Simulation summary

InSn3O [Pm-3m, #221], biaxially strained by +1% in the (001) plane by LDA (remark: without LO-TO splitting) => highest-frequency Γ mode without LO–TO splitting 92 cm^-1
CuAgTi [I4mm, #107] by GGA-PBEsol (remark: without LO-TO splitting) => highest-frequency Γ mode without LO–TO splitting 257 cm^-1